{"compound": "bare, siloxane-bridged (0001) surface of α-quartz SiO₂", "system": "reaction H2 → H* + H* (dissociative adsorption), 1.44 nm² surface cell", "method": "transition-state theory on HSE06-D3(BJ)//r2SCAN+rVV10 with a ωB97M-V cluster correction", "remark": "r2SCAN+rVV10 missed its lab check on barriers; another bond may react more easily; may be largely strain", "log10 of the number of barrier crossings per second per free site from the gas at 1 Torr and 100 °C": -41.0, "log10 of the number of barrier crossings per second per free site from the gas at 1 Torr and 200 °C": -31.5, "log10 of the number of barrier crossings per second per free site from the gas at 1 Torr and 300 °C": -25.3, "log10 of the number of barrier crossings per second per free site from the gas at 1 Torr and 400 °C": -20.9}